Calculated properties

When the reaction O-[C4H12NSi]* + MoCp2H2 → O-MoH(C5H5)2* + [C4H12NSi]H (MoCp2H2 = bis(cyclopentadienyl)dihydridomolybdenum) at a full inhibitor layer of bis(dimethylamino)dimethylsilane (bound by SiMe2(NMe2)2 + H* → SiC4H12N* + C2H7N; 2.1 per nm²) on OH-terminated amorphous SiO2 (4.1 OH nm⁻²) (cell footprint 1.45 nm², gas pressure set to 10 Pa) is calculated with transition-state theory on ωB97M-V//r2SCAN+rVV10 (remark: not checked against measurements; from a constrained structure, not a true saddle; one patch of a glass that a learned potential made; the slab has a lower form; with estimated vibrations), the log10 of the net rate per site in s⁻¹, ignoring competing reactions (150 °C) is -37.4, the log10 of the net rate per site in s⁻¹, ignoring competing reactions (250 °C) is -30.4 and the log10 of the net rate per site in s⁻¹, ignoring competing reactions (350 °C) is -25.5.
We ran transition-state theory on HSE06-D3(BJ)//r2SCAN+rVV10 on the reaction N-H* + HfCl4 → N-HfCl3* + HCl at a full inhibitor layer of methanesulfonic acid (bound by MeSO3H + NH2* → CH3SO3* + NH3; 3.4 per nm²), less one molecule per cell, on a-Si3N4 with 4.3 NH2/nm² and 4.3 NH/nm² (cell footprint 1.16 nm², gas pressure set to 10 Pa) (remark: not checked against measurements; an unconfirmed saddle; its edge-sharing tetrahedra may be unusually reactive; one patch of a glass that a learned potential made; the slab has a lower form; with estimated vibrations) and found that its log10 of the net rate per site in s⁻¹, ignoring competing reactions (150 °C) is -1.6, its log10 of the net rate per site in s⁻¹, ignoring competing reactions (250 °C) is 0.4 and its log10 of the net rate per site in s⁻¹, ignoring competing reactions (350 °C) is 0.3.